Calculated properties

GaP, As_Ga center, neutral charge state
functional: DFT (PBEsol)
remark: from a small supercell, whose images affect the defect strongly
distance from As to P (the 4 nearest P): 2.49 Å